Computed values

We ran PBE force theorem, Monte Carlo on Cu3MnO5 (C222_1) (transition: Curie) and found that its Curie temperature by the force theorem is 197 K.
We ran PBE force theorem, Monte Carlo on Co5H (I4/m) (transition: Curie) and found that its Curie temperature by the force theorem is 1179 K.
We ran PBE force theorem, Monte Carlo on MnCo4P (Cmcm) (transition: Curie) and found that its Curie temperature by the force theorem is 957 K.
We ran PBE force theorem, Monte Carlo on Fe3Rh (P4/mmm) (transition: Curie) and found that its Curie temperature by the force theorem is 1387 K.